Computed values

formula  symmetry  system  theory  distance between Pt and its nearest neighbor N in the 0 charge state [Å]  off-center displacement of Pt (charge state 0) [Å]  distance between Pt and its nearest neighbor N in the -1 charge state [Å]  off-center displacement of Pt (charge state -1) [Å]  distance between Pt and its nearest neighbor N in the -2 charge state [Å]  off-center displacement of Pt (charge state -2) [Å]
BN  F-43m  Pt on B's site  DD-RSH-CAM  1.90  0.00  1.91  0.11  1.93  0.03